DFT results

Formula & Symmetry & Functional & Remark & Result & experiment \\
\hline
EuCuSn & P6_3/mmc, no. 194 & r²SCAN+rVV10 & - & maximum atomic magnetic moment μ_max 6.78 μ_B; saturation magnetic polarisation J_s 0.00 T; magnitude of the spin polarization at the Fermi level 0.0 %; ferromagnetic stabilization energy relative to the lowest competing magnetic order -26 meV per magnetic atom & - \\
KPdCrF6 & C2, no. 5 & r²SCAN+U & - & maximum atomic magnetic moment μ_max 2.35 μ_B; saturation magnetic polarisation J_s 0.08 T; ferromagnetic stabilization energy relative to the lowest competing magnetic order -34 meV per magnetic atom & - \\
FeCr3S6 & P31m & DFT (r2SCAN) & the magnetic order is undecided & maximum atomic magnetic moment μ_max 3.38 μ_B; saturation magnetic polarisation J_s 0.25 T; ferromagnetic stabilization energy relative to the lowest competing magnetic order -96 meV per magnetic atom & - \\
LaZrZn7 & R-3m, no. 166 & DFT (r2SCAN) & - & maximum atomic magnetic moment μ_max 0.62 μ_B; saturation magnetic polarisation J_s 0.00 T; magnitude of the spin polarization at the Fermi level 0.0 %; ferromagnetic stabilization energy relative to the lowest competing magnetic order -3 meV per magnetic atom & - \\
Ti3VO6 & C2, no. 5 & r²SCAN+U+rVV10 & the magnetic order is undecided & maximum atomic magnetic moment μ_max 2.10 μ_B; saturation magnetic polarisation J_s 0.00 T; ferromagnetic stabilization energy relative to the lowest competing magnetic order -1.7 meV per magnetic atom & - \\
RaBaFe2O5 & Immm & DFT (r2SCAN) & - & maximum atomic magnetic moment μ_max 3.52 μ_B; saturation magnetic polarisation J_s 0.00 T; ferromagnetic stabilization energy relative to the lowest competing magnetic order -309 meV per magnetic atom & - \\
BaCuF4 & Cmc2_1, no. 36 & DFT (PBE) & - & maximum atomic magnetic moment μ_max 0.68 μ_B; saturation magnetic polarisation J_s 0.00 T; magnitude of the spin polarization at the Fermi level 0.0 %; ferromagnetic stabilization energy relative to the lowest competing magnetic order -2 meV per magnetic atom & - \\
Ni3O4 & Imma & r²SCAN+U+rVV10 & - & maximum atomic magnetic moment μ_max 1.72 μ_B; saturation magnetic polarisation J_s 0.00 T; magnitude of the spin polarization at the Fermi level 100 %; ferromagnetic stabilization energy relative to the lowest competing magnetic order -70 meV per magnetic atom & - \\
AgZnMo2F16 & I4/m, no. 87 & r²SCAN+U & - & maximum atomic magnetic moment μ_max 0.46 μ_B; saturation magnetic polarisation J_s 0.03 T; magnitude of the spin polarization at the Fermi level 100 %; ferromagnetic stabilization energy relative to the lowest competing magnetic order 24 meV per magnetic atom & - \\
MnFe2O4 & R3m, no. 160 & hybrid DFT (HSE06) & - & maximum atomic magnetic moment μ_max 4.15 μ_B; saturation magnetic polarisation J_s 0.76 T; ferromagnetic stabilization energy relative to the lowest competing magnetic order -168 meV per magnetic atom & MnFe2O4 (Fd-3m): saturation magnetisation = 0.52 T (298 K); MnFe2O4 (spinel, Fd-3m): ordered moment = 4.6 μB (for Mn, 4.2 K, tetrahedral A site, neutron diffraction) \\
AgRuF6 & R-3 & DFT (r2SCAN) & - & maximum atomic magnetic moment μ_max 1.58 μ_B; saturation magnetic polarisation J_s 0.00 T; ferromagnetic stabilization energy relative to the lowest competing magnetic order -2.5 meV per magnetic atom & - \\
NiF3 & P6/mmm, no. 191 & r²SCAN+U & - & maximum atomic magnetic moment μ_max 1.14 μ_B; saturation magnetic polarisation J_s 0.21 T; magnitude of the spin polarization at the Fermi level 100 %; ferromagnetic stabilization energy relative to the lowest competing magnetic order 15 meV per magnetic atom & - \\
MnF2·2H2O & Imm2, no. 44 & r²SCAN+rVV10 & - & maximum atomic magnetic moment μ_max 4.13 μ_B; saturation magnetic polarisation J_s 0.00 T; ferromagnetic stabilization energy relative to the lowest competing magnetic order -32 meV per magnetic atom & - \\
U3Ir2Si4 & P-62m & DFT (r2SCAN) & - & maximum atomic magnetic moment μ_max 2.16 μ_B; saturation magnetic polarisation J_s 0.00 T; magnitude of the spin polarization at the Fermi level 0.0 %; ferromagnetic stabilization energy relative to the lowest competing magnetic order -25 meV per magnetic atom & - \\
Mn3SbN & P-4m2, no. 115 & DFT (r2SCAN) & - & maximum atomic magnetic moment μ_max 3.78 μ_B; saturation magnetic polarisation J_s 0.00 T; magnitude of the spin polarization at the Fermi level 0.0 %; ferromagnetic stabilization energy relative to the lowest competing magnetic order -338 meV per magnetic atom & Mn3SbN (T1 tetragonal (c/a > 1), P4/mmm): ordered moment = 4.3 μB (for Mn, Mn(I,II) sites, total moment, neutron diffraction) \\
RbOsCl6 & C2/c, no. 15 & r²SCAN+rVV10 & - & maximum atomic magnetic moment μ_max 1.61 μ_B; saturation magnetic polarisation J_s 0.00 T; ferromagnetic stabilization energy relative to the lowest competing magnetic order -20 meV per magnetic atom & - \\